In3P2As(11-20) [P3m1, #156], 6.3-Å-thick slab by DFT-HSE06 -> electron affinity χ 4.43 eV